DFT results

According to DFT-PBEsol, the hexagonal Ru7B3(10-10) surface [P63mc] has a work function φ of 4.9 eV. According to DFT-r2SCAN, tetragonal MgIrIn4 [I4/mcm] has a ρ of 8.63 g/cc, a signed distance to the hull of all other phases (positive above) of -19 meV atom⁻¹, a crystal binding energy relative to isolated atoms of 3.33 eV atom⁻¹ and a Fermi-level density of states of 0.40 per eV per atom. According to r2SCAN+rVV10, against HSE06's band edges, H at an interstitial site (H_i) in monoclinic praseodymium orthophosphate [P21/c] (remark: 4f levels left out) has a trap depth of the deepest defect level, relative to the nearest band edge of 2.89 eV, a donor level below the CBM of 2.89 eV, a defect acceptor level above the valence band edge of 4.60 eV and an E_f(H_i⁺, E_F = E_VBM) of -1.90 eV. According to DFT-r2SCAN, rhombohedral Ti4V7ReO28 [R3] has an atomic volume of 16 Å³/atom.